DFT results

AlGa₄Cu₃Y₂ in P-4m2 | DFT-r2SCAN | formation energy -0.53 eV per atom
K2Ca(SO4)2·H2O in P21/m | r2SCAN+SOC | valence spin splitting 0.00 meV | valence spin splitting coefficient α 0.00 eV Å | conduction spin splitting 0.00 meV | conduction spin splitting coefficient α 0.00 eV Å
Ru₃ScC in Pm-3m | DFT-r2SCAN | reflectance (450 nm) 57 % | reflectance (550 nm) 50 % | reflectance (633 nm) 45 % | reflectance (650 nm) 45 %
Sn₂Ga₃AuCa₃ in P-62m | DFT-r2SCAN | resistivity times mean free path along worst axis 40.6 ×10⁻¹⁶ Ω m²
Mg3RhAg in Cmcm | DFT-r2SCAN | resistivity times mean free path along worst axis 20.4 ×10⁻¹⁶ Ω m²
NASICON-type RbZr₂P₃O₁₂ | DFT-r2SCAN | electron density of states mass 7.1 m_e | effective density of conduction states at 300 K 4.7e+20 per cm³ | distance to the next conduction band 0.00 eV | hole mass 3.0 m_e | hole density of states mass 2.9 m_e | effective density of valence states at 300 K 1.3e+20 per cm³
RhSbO₄ in P2₁/c | DFT-r2SCAN | hole mass (along c) 2.0 m_e | hole mass (along b) 2.5 m_e | hole mass (normal to the bc plane) 34 m_e
Ti6MoCo5 in Immm | DFT-r2SCAN | elastic constant (C44) 79.3 GPa | elastic constant (C55) 95.8 GPa | elastic constant (C66) 80.7 GPa